{"compound": "3C-SiC", "space_group": "F-43m", "system": "Zn incorporated on the Si sublattice (Zn_Si), spin-polarized, total moment 1 μB at charge state -1 and 0 μB at charge state -2", "method": "r²SCAN + one-dimensional multiphonon theory with HSE06 coupling", "remark": "such values missed their lab check badly, and real capture can be far faster", "direct MPE electron capture cross section at 300 K (initial charge -1) [cm²]": 9.5e-19}